{"compound": "Mo2C", "space_group": "Pbcn", "system": "In on C's site", "method": "r²SCAN", "Bader charge of In [e]": -0.05, "magnetic moment of In [μB]": 0, "relaxation volume [Å³]": 17.1, "shortest In-Mo distance [Å]": 2.48, "shortest In-C distance [Å]": 2.74}
{"compound": "β-Si₃N₄(0001) terminated with 6.0 NH₂ and 6.0 NH groups per nm²", "system": "reaction N-H* + BF3 → N-BF2* + HF (first ligand exchange), 1.50 nm² cell", "method": "rev-vdW-DF2//r²SCAN+rVV10", "remark": "not checked against measurements", "adsorption energy before reaction (negative if bound) [eV]": -1.36, "reaction energy (from the separated reactants to the separated products) [eV]": 0.00, "reaction energy (from the separated reactants to the adsorbed products, before desorption) [eV]": -0.26, "desorption energy of the gaseous product [eV]": 0.26}
{"compound": "elementary step cyclo[CCCH₂CHCHCHCHCH₂]* → cyclo[CCCH₂CHCHCHCHCH]* + H* on the Al/Cu-terminated θ-CuAl₂(101) surface", "method": "rev-vdW-DF2", "remark": "not checked against measurements", "reaction energy (each species adsorbed separately) [eV]": -0.15}
{"compound": "free-standing 2H-MoTe₂ monolayer with Ag at the Mo site", "method": "dielectric-dependent range-separated hybrid r²SCAN", "remark": "such values missed their lab check", "transition level above valence band (+1/0) [eV]": 0.45, "transition level below conduction band (+1/0) [eV]": 1.45, "transition level relative to the vacuum level (+1/0) [eV]": -4.95, "transition level above valence band (0/-1) [eV]": 1.23, "transition level below conduction band (0/-1) [eV]": 0.67, "transition level relative to the vacuum level (0/-1) [eV]": -4.17}